{"formula": "IrCl adsorbed on Si-precovered Ir(111) with 16.5 Si atoms per nm²", "case": "lateral cell area: 1.03 nm²", "xc": "rev-vdW-DF2", "remark": "the surface itself rearranges; the layer rearranges into a lower form than its reference; an adsorbed state may be short-lived; the layer is metastable", "minimum adsorbate–surface Ir–Si distance [Å]": 2.27, "minimum Ir(ads)-Ir(surf) bond distance [Å]": 3.06, "Ir–Cl bond length in the adsorbate [Å]": 2.25}
{"formula": "solid Mn(C14H23)2 (C14H23 has SMILES CC(C)c1cc(C(C)C)c(C(C)C)[cH-]1)", "case": "molecular solid, space group: P-1, formula units per primitive cell: 1", "xc": "r2SCAN-D4//rev-vdW-DF2", "remark": "the same calculation in rev-vdW-DF2 missed its lab check on differences between like compounds", "energy of sublimation in the static-lattice approximation [kJ mol⁻¹]": 127.0, "ΔH_sub(298 K) estimated as ΔE_static − 2RT [kJ mol⁻¹]": 122.0, "DFT-D4 dispersion term in the electronic sublimation energy [kJ mol⁻¹]": 95.9}
{"formula": "O in place of one Si atom 5.4 Å below the Si-terminated C49-TiSi2(021) surface", "case": "axes a < c < b", "xc": "rev-vdW-DF2", "remark": "this method missed its lab check on pure metals; the real surface would probably be partly covered by its own adatoms", "energy to replace one silicon atom with oxygen, using gaseous H2O minus H2 as the source and solid silicon as the sink [eV]": 1.51}
{"formula": "C-type La2O3", "case": "point defect Ge_La, substitutional site 8a, coordination number 6 with O ligands, mean bond length at the site 2.45 Å", "xc": "r2SCAN with HSE06 band edges", "remark": "this method missed its lab check on levels", "E_ZPL (electron capture, initial charge 0) [eV]": 2.48, "Franck–Condon shift for electron capture at charge 0 [eV]": 1.19, "mean phonon energy of the q → q − 1 electron-capture transition with q = 0 [meV]": 59, "lower bound on the Huang–Rhys factor S for electron capture in charge state 0": 20.3, "classical ΔEb for nonradiative electron capture at charge 0 [eV]": 0.35, "300 K emission peak width (FWHM) for capture of a CBM electron by the 0 charge state [eV]": 0.69}
{"formula": "beta-Si3N4", "case": "O_i-V_Si associate, charge -3, spin 1/2, about Cs symmetry, nucleus: Si with 4 N at 1.62 to 1.79 Å, 4.82 Å from the atom with the most spin", "xc": "DD-PBE0 on HSE06 geometries", "remark": "the isotropic part lacks core polarization", "isotropic hyperfine interaction with the ²⁹Si nucleus [MHz]": -2.37, "axial component b of the ²⁹Si hyperfine tensor (A∥ = a + 2b) [MHz]": -0.28}
{"formula": "wurtzite ZnO doped with 8.33% Be on the cation sites", "case": "unstressed, disorder represented by a single Zn44Be4O48 quasirandom cell", "xc": "r2SCAN", "remark": "not checked against measurements", "k_t² [%]": 7.0}
{"formula": "V_O–F complex near the a-Al2O3/a-SiO2 interface", "case": "0.6 Å into the a-Al2O3 from interface 1", "xc": "HSE06", "remark": "one site in one model; includes a wider rearrangement of the stack; an unsure charge correction; not checked against measurements", "F binding energy relative to interstitial F 4.7 Å into a-SiO2, positive if bound, EF at midgap of a-Al2O3 [eV]": 4.60}
{"formula": "missing oxygen atom in the amorphous Ga2O3 network", "case": "180-atom model no. 5", "xc": "HSE06 + transition-state theory with r2SCAN prefactors", "remark": "a learned potential made the glass; not checked against measurements", "log₁₀ Dq (cm² s⁻¹), q = +2, at 100 °C": -27.8, "log₁₀ Dq (cm² s⁻¹), q = +2, at 200 °C": -22.0, "log₁₀ Dq (cm² s⁻¹), q = +2, at 300 °C": -18.2, "log₁₀ Dq (cm² s⁻¹), q = +2, at 400 °C": -15.5}
{"formula": "Cl at the coincidence-site interface joining Mo(110) to TiN(001)", "case": "1 solute per 0.84 nm², 12:10 surface unit cell match, twist angle 26.2°, TiN strain -1.9% and -4.1%", "xc": "r2SCAN", "remark": "not checked against measurements; an idealized interface, with no sites tried inside the TiN", "min E_seg vs. substitutional solute in bulk Mo (E_seg < 0: segregation favored) [eV]": -2.85}
{"formula": "wurtzite AlN with Y on 16.7% of the cation sites", "case": "(0001) film at +1% biaxial strain, one quasi-random Al40Y8N48 cell", "xc": "PBEsol", "remark": "the same calculation in r2SCAN+rVV10 missed its lab check", "ε∞,⊥": 5.16, "electronic contribution-only relative permittivity ε∞,33, 3 ∥ c": 5.33}
{"formula": "one Sc atom on a substrate-free 1H-MoSe2 single layer with an isolated Se vacancy in the upper atomic plane of Se", "xc": "RPBE on r2SCAN+rVV10 geometries", "remark": "the same calculation in r2SCAN+rVV10 missed its lab check", "depth of the deepest binding site below the free-atom energy (positive if bound) [eV]": 4.37, "saddle-point energy for permeation relative to the free atom [eV]": -0.43, "energy of the lowest-energy site referenced to the adatom on the pristine sheet [eV]": -3.07, "saddle-point energy for permeation through the sheet, relative to an adatom on the pristine sheet [eV]": 0.87}
{"formula": "single interstitial Cu atom in a-GeSe", "case": "charge state +1, averaged over the lowest-energy site in each cell", "xc": "r2SCAN", "remark": "this method missed its lab check; a learned potential made the glass", "nearest-neighbor distance of Cu [Å]": 2.34}
{"formula": "the reaction Me-amd* + H2O* → HMe-amd* + OH* on Ru(0001)", "case": "HMe-amd: N,N'-dimethylacetamidine, Me-amd: N,N'-dimethylacetamidinate", "xc": "rev-vdW-DF2", "length of the breaking O-H bond in the transition state [Å]": 1.22, "length of the forming N-H bond in the transition state [Å]": 1.29, "ν_imag of the transition state (magnitude, slab frozen) [cm^-1]": 870, "net charge on the adsorbate at the saddle point (Bader partitioning) [e]": -0.60, "zero-point energy correction to the forward activation energy [eV]": -0.09}
{"formula": "gaseous Ir(allyl)2⁺", "case": "singlet, cation of: bis(allyl)iridium", "xc": "ωB97X-D3(BJ)", "length of the shortest bond between central Ir and ligand C [Å]": 2.053, "longest centre–ligand distance r_max(Ir–C) [Å]": 2.176, "allyl-Ir-allyl angle [degrees]": 139}
{"formula": "interstitial O in amorphous InGaZnO4 (cooled at 270 K/ps)", "case": "at a site where it rests at charge 0 as a peroxide ion, with O bonded to Ga at 2.10 Å, In at 2.19 Å, Ga at 2.28 Å, and O bonded to In at 2.22 Å, In at 2.24 Å, Fermi level at the conduction band minimum, against ½O2", "xc": "HISS", "remark": "a learned potential made the glass; not checked against measurements, and a related check on crystals missed; one site in one model", "E_form, charge state 0 [eV]": 0.92}
{"formula": "gas-phase reaction IrCp(vtms)(CO) → IrCp(CO) + SiMe3(vinyl)", "case": "vtms: vinyltrimethylsilane", "xc": "PBE0-D3(BJ)", "minimum Ir-C distance to the leaving ligand in the reactant [Å]": 2.107, "maximum Ir-C distance to the leaving ligand in the reactant [Å]": 2.140, "overall Wiberg-Mayer bond order between the leaving ligand and the rest of the complex": 1.15, "Bader charge of the leaving ligand in the reactant [e]": -0.17, "non-ZPE-corrected dissociation energy to fragments in their unrelaxed geometries [kJ mol⁻¹]": 358}
{"formula": "H-covered Si(001)-2×1", "case": "band of the Si-H stretch of SiH2 bonded to two Si (the higher in wavenumber of 2 such; one mode per cell) at the reacting site before the step H* + H* → H2(g) (with both atoms from the first of two neighbouring top atoms that aren't dimerised (SiH-H and GeH-H); each site atom also has an outer H), 2.4 nm² cell", "xc": "r2SCAN+rVV10", "remark": "not checked against measurements; this method's intensities are noisy on Si and Ge, and weak ones by twofold or more", "surface-normal component of the infrared intensity per cell [km/mol]": 10}
{"formula": "gaseous BCl3", "xc": "PBE0-D3(BJ)", "electric dipole moment [D]": 0.00, "ε_HOMO [eV]": -9.11, "computed HOMO–LUMO separation [eV]": 7.33, "ZPVE [kJ mol⁻¹]": 20.2, "standard molar entropy at 298 K [J/(mol K)]": 290}
{"formula": "the reaction Rh(CH2CHCH2)3* → Rh(CH2CHCH2)2(CH2CHCH)* + H* on Rh(111) precovered with 12.7 H per nm²", "case": "1.57 nm² cell", "xc": "harmonic transition-state theory on rev-vdW-DF2", "remark": "this method missed its lab check on clean surfaces' barriers; may be too fast, as any rise to the separated fragments isn't counted", "log10(k1/s⁻¹), forward step, T = 200 °C": 8.0, "log10(k1/s⁻¹), forward step, T = 300 °C": 8.8, "log10(k1/s⁻¹), forward step, T = 400 °C": 9.4}
{"formula": "MoSi2", "sg": "I4/mmm, no. 139", "case": "freestanding 0.78 nm (001) film, atomic layers: 6, termination: Si on Mo (both surfaces), as-cut outer layer spacing: 1.29 Å, adsorbate: N (ordered, top surface), coverage: 9.7 atoms/nm², temperature: 300 K, current direction: [110]", "xc": "r2SCAN", "remark": "not checked against measurements", "width-normalized ballistic conductance [G₀/nm]": 6.04, "ballistic conductance per unit cross-sectional area [×10¹⁵ S/m²]": 0.598, "ballistic G/A as a fraction of the bulk value": 5.32, "conductivity relative to bulk at the same constant relaxation time": 3.65}
{"formula": "hydroxylated α-cristobalite SiO2(101) (single silanols, 4.9 OH/nm²)", "case": "O atom (in a molecule with no bond to the surface; bonded to P; accepting 2 H bonds from O) of intact adsorbed BuPO3H2, adsorbed at an areal density of 0.61/nm²", "xc": "PBEsol ΔSCF on r2SCAN+rVV10 geometries", "remark": "its lab check passed, but had no case like this", "BE(O 1s) relative to E_vac of the surface prior to adsorption (single-line experimental calibration) [eV]": 536.97, "O 1s binding energy shift relative to the substrate peak [eV]": -0.97}
{"formula": "MgO", "sg": "Fm-3m, no. 225", "case": "slip by 1/2[1-10] on the (110) plane, εxx = εyy = −2%, with x and y in the plane", "xc": "HSE06 on r2SCAN geometries", "remark": "not checked against measurements", "unstable stacking energy, atoms relaxed only perpendicular to the fault plane [mJ/m²]": 1219}
{"formula": "H-covered Si(001)-2×1", "case": "reaction H* + H* → H2(g) (recombinative desorption) at facing atoms of two dimer rows (Si-H and Ge-H), lateral cell area of 2.36 nm²", "xc": "HSE06-D3(BJ)//r2SCAN+rVV10", "remark": "not checked against measurements", "ΔE to the non-interacting products (reaction energy) [eV]": 2.09}
{"formula": "monoclinic HfO2", "sg": "P21/c, no. 14", "case": "point defect Ag_i, net magnetization 0 μB (q = +3), 1 μB (q = +2)", "xc": "HSE06", "remark": "such values missed their lab check", "Franck–Condon relaxation energy in charge state +3 after a vertical transition from charge state +2 [eV]": 1.05, "mean number of phonons emitted (Huang–Rhys factor) on relaxing in charge state +3 from the charge +2 geometry": 22, "effective phonon frequency ħΩ for charge state +3 in the +3/+2 configuration coordinate diagram [meV]": 42, "Franck–Condon relaxation energy in charge state +2 after a vertical transition from charge state +3 [eV]": 1.20, "mean number of phonons emitted (Huang–Rhys factor) on relaxing in charge state +2 from the charge +3 geometry": 26, "effective phonon frequency ħΩ for charge state +2 in the +3/+2 configuration coordinate diagram [meV]": 40}